Formula, System, Theory, Remark, Ground-state Bader charge of Zr [e], Bader charge of Zr with the core hole (hole charge included) [e]
clean (1̄11)-oriented monoclinic ZrO₂ surface, "surface Zr atom (bonded to 5 O, and to F of the adsorbate; 1.4 Å below the adsorbate-free surface's top heavy atom) beside reacted XeF2 (split into Xe (on Zr) and 2 × F (on Zr)), θ = 0.75 nm⁻²", r2SCAN on r2SCAN+rVV10 geometries, other products may be lower, 2.67, 2.74